Computed values

Crystal  Space group  System  Method  Remark  Work function [eV]  observed
(11-20)-oriented Al2CuNi2 surface  R3m, rhombohedral  film thickness 6.7 Å  LDA  -  4.52  -
(0001)-oriented SnAg3 surface  P63/mmc, hexagonal  film thickness 4.7 Å  LDA  -  4.67  -
Zr2InAl  I-4m2  (100) surface, 6.2 Å film  BLYP  -  3.41  -
(100)-oriented perovskite TiLaO3 surface  Pnma, orthorhombic  film thickness 5.6 Å  optPBE-vdW  -  2.93  -
Pt3Fe2V  -  (110)-oriented slab, t_film ≈ 8 Å, surface ∥ parent {110}_tet  PBEsol  doubtful  4.93  -
HfNb5C4  C2/m  (100) surface, 6.6 Å film  PBEsol  -  4.10  -
(001)-oriented cubic ZrN surface  -  film thickness 6.8 Å  LDA  -  2.48  ZrN (Fm-3m): work function = 3.9 eV
(110)-oriented GaCoMn surface  I4mm, tetragonal  film thickness 6.3 Å  HSE06  doubtful  4.47  -
Nb2Co  -  (101) film, about 10 Å thick, with Fe for the outermost Co  PBEsol  -  4.24  -
Sn7Au2Ni4  -  (001)-oriented slab, roughly 8 angstroms thick, using the ordered phase's crystallographic axes, outermost tin atoms replaced by silicon  PBEsol  -  4.78  -
Al2Cu2Ni  -  (0001)-oriented slab, thickness t ≈ 10 Å (ordered-cell indices)  LDA  -  4.39  -
Li2CuSn2  -  (001) film, about 10 Å thick, with Zn for the outermost Li  PBEsol  -  4.41  -
(100)-oriented PdNb2 surface  Fmmm, orthorhombic  film thickness 3.6 Å  HISS+SOC  -  3.88  -
La3GaSi  P21/m  (010) surface, 9.7 Å film  MS-PBEl  -  3.01  -
(10-10)-oriented Ni3W surface  P63/mmc, hexagonal  film thickness 8.7 Å  MS-B86bl  -  4.74  -
Al2SrH2  -  (11-20)-oriented slab, thickness ≈ 14 Å, Cl substituted for the outermost H  v2-sregTM  -  4.41  -
PtAuAgZn  P4mm  (110) surface, 6.1 Å film  r2SCAN+SOC  -  4.82  -
Sc4TiAs5  -  (100) film, about 8 Å thick ({310} on the underlying cubic axes), with Mg for the outermost Sc  PBEsol  -  4.69  -
(100)-oriented ZrSc2O surface  Cmmm, orthorhombic  film thickness 9.5 Å  HSE06  -  3.55  -
Pd5Sn2  Ibam  (010) surface, 12.5 Å film  HSE06  -  4.33  -
(110)-oriented Al3CuNi4 surface  P4/mmm, tetragonal  film thickness 10.2 Å  LDA  -  4.93  -
(110)-oriented GaCoRuV surface  F-43m, cubic  film thickness 6.2 Å  LDA  -  5.02  -
(100)-oriented InIr2Nb2 surface  P4/mbm, tetragonal  film thickness 7.7 Å  r2SCAN  -  4.25  -
Pd4AuSn  C2/m  (100) surface, 4.2 Å film  HSE06  -  4.53  -